HSE06 ΔSCF on r2SCAN+rVV10 geometries predicts that a Ga atom (bonded to 3 N, and to O of the surface) of intact adsorbed Ga(NMe2)3 on SiO2(101) (α-cristobalite, single SiOH: 4.9 nm⁻²) (0.61 nm⁻² coverage) (remark: not checked against measurements; at best metastable, as a reacted form is lower) has a core-level Ga 2p3/2 binding-energy shift (relative to Ga bonded to 3 N in gaseous Ga(NMe2)3) of 0.56 eV.

r2SCAN predicts that a hydrogen interstitial defect paired with a vacant oxygen site in monoclinic hafnium dioxide (charge -1, at a 4-fold site of O, C1 symmetry, atom: the defect's H, with 3 Hf and 3 O as neighbours) has an on-site force constant along the stiffest axis (all other atoms fixed) of 8.08 eV/Å², a middle eigenvalue of the on-site force-constant matrix with all other atoms held fixed of 4.58 eV/Å², an on-site force constant along the softest direction (all other atoms fixed) of 2.16 eV/Å² and a harmonic ZPE(H) − ZPE(D) of 60 meV.

r2SCAN+rVV10 predicts that the reaction HCl(g) → HCl(surface, split or whole) on rearranged form of amorphous Si3N4 with NH2 and NH, after adsorbing 6.9 HCl per nm² (1.16 nm² cell) (remark: not checked against measurements; a rebuilt layer, which a real surface needn't reach; its edge-sharing tetrahedra may be unusually reactive; one patch of a glass that a learned potential made) has a coverage-averaged reaction energy, 0 → this coverage of -1.37 eV and a ΔEr averaged over the coverage interval starting at 5.2 nm⁻² and ending at this coverage of -0.98 eV.

optB88-vdW//rev-vdW-DF2 predicts that W((CH3)3CN)2(N(CH3)2) adsorbed on W(110) (remark: the same calculation in rev-vdW-DF2 missed its lab check) has a formation energy ΔEf with respect to solid tungsten and gaseous CH4, NH3 and H2 of 3.75 eV.